Simulation summary

gaseous tetraethyltin (SnEt4), Sn atom (bonded to 4 C), isolated molecule | r2SCAN+rVV10 | d(Sn–C) 2.17 Å